{"formula": "CaFCl", "sg": "P6_3/mmc", "xc": "PBE", "hole effective mass (harmonic mean over directions) [m_e]": 1.397}
{"formula": "Al2ZrO5", "sg": "Cmcm", "case": "+2% biaxial strain in the (001) plane", "xc": "LAK", "hole effective mass (harmonic mean over directions) [m_e]": 1.148}
{"formula": "rock-salt NaBr", "sg": "Fm-3m", "xc": "WC", "hole effective mass (harmonic mean over directions) [m_e]": 0.979}
{"formula": "SrZnF4", "sg": "Cmc21", "case": "on the lattice of BaZnF4", "xc": "r²SCAN+rVV10", "remark": "doubtful", "hole effective mass (harmonic mean over directions) [m_e]": 2.442}
{"formula": "Sn2ZrTiO6", "sg": "R3m", "xc": "SCAN", "hole effective mass (harmonic mean over directions) [m_e]": 0.776}
{"formula": "KScHf2O6", "sg": "Pmm2", "case": "in the KScTi2O6 lattice", "xc": "r2SCAN", "remark": "doubtful", "hole effective mass (harmonic mean over directions) [m_e]": 2.164}
{"formula": "gamma-CuI", "sg": "F-43m", "case": "-0.75% biaxial strain in the (111) plane", "xc": "r2SCAN", "hole effective mass (harmonic mean over directions) [m_e]": 0.489, "strain energy [meV atom⁻¹]": 0.801, "mean in-plane stress (negative in compression) [GPa]": -0.589, "observed": "unstrained CuI (γ, F-43m): hole mass = 1.4 m_e"}
{"formula": "Cd4S2SeTe", "sg": "Pm", "xc": "PBEsol", "remark": "doubtful: the gap is so narrow that the bands may be inverted", "hole effective mass (harmonic mean over directions) [m_e]": 0.147}
{"formula": "GaAl2PAs2", "sg": "Imm2", "case": "on the lattice of InAl2PAs2", "xc": "LDA", "hole effective mass (harmonic mean over directions) [m_e]": 0.193}
{"formula": "ScSi2TaO8", "sg": "I-4m2", "case": "(110) in-plane biaxial strain of -0.75%", "xc": "PBEsol", "remark": "doubtful", "hole effective mass (harmonic mean over directions) [m_e]": 2.266}
{"formula": "CdInAlO4", "sg": "Imma", "case": "(001) in-plane biaxial strain of +3%", "xc": "LDA", "hole effective mass (harmonic mean over directions) [m_e]": 1.320}
{"formula": "MgZn3SeTe3", "sg": "P3m1", "case": "external pressure of 3 GPa", "xc": "r²SCAN+SOC", "hole effective mass (harmonic mean over directions) [m_e]": 0.280}
{"formula": "CdZn3STe3", "sg": "Pmm2", "xc": "r²SCAN+rVV10", "remark": "doubtful", "hole effective mass (harmonic mean over directions) [m_e]": 0.482}
{"formula": "Ba2CaMoO6", "sg": "Fm-3m", "case": "+1.5% biaxial strain in the (001) plane", "xc": "SCAN", "remark": "doubtful", "hole effective mass (harmonic mean over directions) [m_e]": 1.870}
{"formula": "β-BiI", "sg": "C2/m", "case": "ε_biax = +3.6% in the (100) plane, all other strains zero", "xc": "r²SCAN+D3(BJ)", "remark": "doubtful", "hole effective mass (harmonic mean over directions) [m_e]": 0.467}
{"formula": "MgZnSnO4", "sg": "Pmma", "xc": "PBE", "hole effective mass (harmonic mean over directions) [m_e]": 2.829}
{"formula": "BaSrTi2O6", "sg": "Pm", "case": "(001) in-plane biaxial strain of -1.2%", "xc": "r2SCAN", "hole effective mass (harmonic mean over directions) [m_e]": 1.287}
{"formula": "BaPSe3", "sg": "P2_1/c", "case": "uniaxial strain ε = -0.8% along [001]", "xc": "PBE", "hole effective mass (harmonic mean over directions) [m_e]": 1.105, "strain energy [meV atom⁻¹]": 0.202, "uniaxial stress (tension positive) [GPa]": -0.263}
{"formula": "InAl2GaO6", "sg": "R3", "case": "(0001) in-plane biaxial strain of +2%", "xc": "BLYP+D3(BJ)", "remark": "doubtful", "hole effective mass (harmonic mean over directions) [m_e]": 1.943}
{"formula": "Be2ZnCdO4", "sg": "Pm", "xc": "PBE", "remark": "doubtful", "hole effective mass (harmonic mean over directions) [m_e]": 1.004}
{"formula": "BaCaAsI", "sg": "Pmm2", "xc": "PBEsol+D3(BJ)", "remark": "doubtful", "hole effective mass (harmonic mean over directions) [m_e]": 1.160}
{"formula": "SnPb3Br8", "sg": "P-6m2", "xc": "LDA", "hole effective mass (harmonic mean over directions) [m_e]": 1.532}
{"formula": "CdTeMoO6", "sg": "P-42_1m", "case": "(001) in-plane biaxial strain of -3%", "xc": "GLLB-SC", "hole effective mass (harmonic mean over directions) [m_e]": 3.302}
{"formula": "GaAlPAs", "sg": "P3m1", "case": "+1% biaxial strain in the (0001) plane", "xc": "GLLB-SC", "hole effective mass (harmonic mean over directions) [m_e]": 0.247}